First-principles data

- face-centered cubic gold, substitutional Al atom (AlAu), 1 out of 27: PBE+D3(BJ) (remark: doubtful: it includes the strain energy of another functional's geometry) substitution energy -1.18 eV
- Tl$_3$Al$_3$Se$_5$Te (space group #8): PBE+D3(BJ) bulk modulus 25 GPa
- AuAg(11-20) (space group #187), film thickness 7.3 Å: EAM (force field) surface energy 1.13 J/m²
- HfPtSi$_2$(010) (space group #26), film thickness 20.4 Å: PET-MAD-S 1.6 (machine-learned potential) surface energy 3.00 J/m²
- TiMo, (010) film, about 12 Å thick ({110} on the underlying cubic axes), with Ni for the outermost Ti: optB88-vdW density of states within about 0.2 eV of the Fermi level 1.347 states/eV per atom, spin polarisation near the Fermi level -0.58 %, largest spin moment on one atom 0.225 μB
- GeSiO$_4$(100) (space group #113), film thickness 4.4 Å: HSE06@PBE calculated smallest direct gap 5.764 eV
- CsK$_3$(110) (space group #123), film thickness 7.6 Å: DFT (PBEsol) surface energy 0.10 J/m²
- α-manganese monotelluride (space group #194): DFT (PBE) (remark: not the ground state) net moment 2.04 μB per atom
- TiTaGeSi$_3$(100) (space group #5), film thickness 4.2 Å: AM05 work function 4.20 eV
- SnSi$_2$Ge$_3$(010) (space group #44), hydrogen-terminated film, 6.1 Å thick: DFT (LDA) electron affinity 3.21 eV
- Cu$_7$Ni$_5$Al$_4$ (space group #215): PET-OMat-S (machine-learned potential) energy of formation -0.29 eV per atom
- GaPN$_2$O (space group #8): DFT (LDA) (remark: doubtful: it includes the strain energy of another functional's geometry) energy of formation -1.13 eV per atom
- CsCl-type LiPb, neutral Li vacancy (VLi), supercell size: 32 atoms, chemical potential limit: Pb-rich: DFT (PBE) (remark: doubtful) defect formation energy 0.30 eV
- HfSSe (space group #160), Br at the Se position (BrSe) (site 2 of 2), 1 out of 8: DFT (PBE) lattice constant a 7.507 Å, lattice constant c 18.18 Å, mean distance from the doped site to its 3 nearest neighbours 2.808 Å, change in volume per atom -0.444 %
- InGaZnO4 (space group R3m), neutral Ga-on-Zn antisite, 28-atom cell, from the pure elements: DFT (PBEsol) defect formation energy -0.31 eV
- Ag$_2$P$_2$Te$_5$S (space group #5): PET-OMat-S (machine-learned potential) (remark: doubtful: it relaxed to a cell whose proportions differ from the given one's by over 8%) volume 29.0 Å³ per atom